Calculated properties

Cu4 Hf1 Se6 Zr1 (#6) | LDA (remark: doubtful: it includes the strain energy of another functional's geometry) | formation energy: -0.71 eV per atom
CdZn3O4 (Pm), Mg substituting for Zn (site 2 of 3), 1 in 12 | r2SCAN | unit-cell parameter a: 5.360 Å | cell parameter along the b axis: 3.306 Å | unit-cell edge length c: 5.828 Å | mean distance between the dopant and its 4 nearest neighbours: 1.955 Å | ΔV/V (per-atom volumes): -0.064 %
Ca2ZnNAs (P4/mmm), P substituting for As, 12.5% P | PBEsol | electronic DOS in a window of about ±0.4 eV centered on the Fermi energy: 0.108 states/eV per atom
Bi1 Ca1 Cl1 O2 (#11) | sX-LDA | calculated min. direct gap: 4.692 eV
Al3 Ni2 Sc1 (#194), neutral aluminum vacancy defect (4-fold site), 48-atom cell | r2SCAN | electronic DOS in a window of about ±0.4 eV centered on the Fermi energy: 0.378 states/eV per atom
In3GaN2As2 (Cm), neutral In vacancy (next to 1 N), 48-atom cell, from the pure elements | HSE06 (remark: doubtful: it includes the strain energy of another functional's geometry) | formation energy E$_f$: 2.91 eV
galena (PbS), copper atom occupying a lead lattice site, 6.25% Cu | HSE06 | calculated maximum gap around the Fermi energy: 0.709 eV | calculated E$_{gap}$ (HOMO-LUMO): 0.000 eV; vs measured: undoped PbS (galena, Fm-3m): band gap = 0.4 eV
Co2 Fe6 Ni6 Pd1 Pt1 (#42) | r2SCAN | net magnetic moment μ: 1.65 μB per atom
In1 Nb12 Sb3 (#47), neutral carbon at an interstitial site, 32-atom cell, from the pure elements | PBEsol | formation energy E$_f$: 1.64 eV
C8 Hf2 Mo3 Ta3 (#1), neutral tantalum antisite on the hafnium site (site 1 of 2), 32-atom cell | HSE06 (remark: doubtful: the cells may differ in a second way, such as a distortion that only some of them made, so their differences needn't come from the stated change) | electronic DOS in a window of about ±0.4 eV centered on the Fermi energy: 0.203 states/eV per atom
Cl6 Cs2 Mn1 Tl1 (#225) | PBEsol | bulk modulus B$_0$: 24 GPa
C4 Hf1 Nb4 W1 (#2) | r2SCAN | unit-cell parameter a: 3.163 Å | cell parameter along the b axis: 5.473 Å | unit-cell edge length c: 7.703 Å
Cd1 Hg1 O2 (#59) | r2SCAN+D3(BJ) | electronic DOS in a window of about ±0.4 eV centered on the Fermi energy: 0.285 states/eV per atom
Pt2 Si1 (#157) | BLYP | electronic DOS in a window of about ±0.4 eV centered on the Fermi energy: 0.217 states/eV per atom
Cd2 Mg1 Se1 Te2 (#156), antimony atom occupying a tellurium lattice site (site 4 of 4), 1 in 12 | HSE06 | calculated E$_{gap}$ (HOMO-LUMO): 0.000 eV
Ni3 Pt5 Si4 (#121) | PBEsol | electronic DOS in a window of about ±0.4 eV centered on the Fermi energy: 0.390 states/eV per atom | G$_{VRH}$: 48.02 GPa | Young's modulus (Voigt–Reuss–Hill average): 134.0 GPa | ω$_{max}$(Γ) of the simulation cell: 441.7 1/cm | enthalpy of mixing ΔH$_{mix}$ from the I4/mmm end members Pt$_2$Si and Ni$_2$Si: -18.06 meV atom⁻¹ | Poisson's ratio (Hill): 0.395
Mo1 Ta2 W1 (#216), neutral molybdenum vacancy defect, 32-atom cell | rSCAN | electronic DOS in a window of about ±0.4 eV centered on the Fermi energy: 0.784 states/eV per atom
Be1 P2 (#15), scandium atom occupying a beryllium lattice site (site 2 of 2), 1 in 8 | vdW-DF3-opt1 (remark: doubtful: it includes the strain energy of another functional's geometry) | substitution energy E$_{sub}$: 1.05 eV
ScIn2CrS6 (R3), neutral Sc-on-In antisite (site 1 of 2), 40-atom cell | HSE06 | calculated maximum gap around the Fermi energy: 2.383 eV | calculated E$_{gap}$ (HOMO-LUMO): 2.383 eV | total magnetic moment per cell: 12 μB | highest spin magnetic moment among all atomic sites: 2.962 μB
Ru3PtAl4 (R-3m), (11-20) surface, 6.3 Å film | r2SCAN+SOC | electronic DOS in a window of about ±0.2 eV centered on the Fermi energy: 0.626 states/eV per atom
O4 Pb1 Ti1 (#109), neutral titanium vacancy defect, 24-atom cell | PBEsol | calculated E$_{gap}$ (HOMO-LUMO): 0.000 eV
Ga1 Nb1 O5 Sr1 (#15) | r2SCAN | hole conductivity effective mass (directional harmonic mean): 2.656 m_0 | median photon energy hν for optical transitions: 8.042 eV
Mg6VCrO8 (P4/mmm), neutral Mg vacancy (site 1 of 3), 32-atom cell | r2SCAN-L | electronic DOS in a window of about ±0.4 eV centered on the Fermi energy: 0.164 states/eV per atom | spin polarization near the Fermi level: -47.71 % | total magnetic moment per cell: 1.092 μB | highest spin magnetic moment among all atomic sites: 3.040 μB
Co1 Rh2 Se6 (#12), (100)-oriented surface, 9.1 Å film | r2SCAN | electronic DOS in a window of about ±0.2 eV centered on the Fermi energy: 0.637 states/eV per atom
Al3 As2 In1 Sb2 (#35), cadmium atom occupying an aluminum lattice site (site 1 of 2), 1 in 12 | optB88-vdW | calculated maximum gap around the Fermi energy: 0.411 eV | calculated E$_{gap}$ (HOMO-LUMO): 0.000 eV
Mn1 Pt2 Zr1, (100)-oriented slab, about 8 Å thick, with Co for the outermost Mn | r2SCAN (remark: doubtful: the cell isn't fully relaxed) | net magnetic moment μ: 0.76 μB per atom
Ba1 Fe1 Ni1 P2 (#44), potassium atom occupying a barium lattice site, 1 in 6 | PBEsol | substitution energy E$_{sub}$: 1.43 eV
Ag2 Cd1 Ge1 Te4 (#82), neutral germanium antisite on the cadmium site, 32-atom cell | PBEsol | calculated maximum gap around the Fermi energy: 0.254 eV | calculated E$_{gap}$ (HOMO-LUMO): 0.000 eV
Hf1 S1 Se3 Zr1 (#8), two-dimensional (2D) nanosheet, 3 layers | rVV10 (remark: doubtful) | ionization potential (IP): 5.83 eV
In2 O5 Zn2 (#160), phosphorus atom occupying an oxygen lattice site (site 5 of 5), 1 in 20 | r2SCAN | total magnetic moment per cell: 1 μB | highest spin magnetic moment among all atomic sites: 0.321 μB
Co2 Sn1 Zr2 (#127), (100)-oriented surface, 10.6 Å film | r2SCAN | mean nearest-neighbour (NN) spacing: 2.599 Å | film thickness t from the outermost nuclear positions: 9.179 Å | separation of the closest pair of atoms: 2.481 Å
orthorhombic SiS$_2$ (#72), bismuth atom occupying a sulfur lattice site, 1 in 32 | DD-r2SCANH | calculated maximum gap around the Fermi energy: 2.921 eV | calculated E$_{gap}$ (HOMO-LUMO): 2.921 eV | total magnetic moment per cell: 1 μB | highest spin magnetic moment among all atomic sites: 0.423 μB